monoclinic IGZO (P2/m, #10), Li on the Zn site neighboring an O monovacancy (LiZn–VO), Ga and Zn ordered in rows, charge 0, spin 1/2, on the O site with 3 In and 1 Zn at a mean 2.12 Å, about Cs symmetry, nucleus: Zn with 4 O at 1.97 to 2.03 Å, 4.85 Å from the atom with the most spin
functional: HSE06 hybrid DFT
remark: this charge is never the stable one; the isotropic part lacks core polarization
⁶⁷Zn A-tensor principal value closest to zero: 9.20 MHz
intermediate-magnitude principal value of the ⁶⁷Zn hyperfine tensor: 9.54 MHz
⁶⁷Zn HFC tensor eigenvalue of greatest magnitude: 10.5 MHz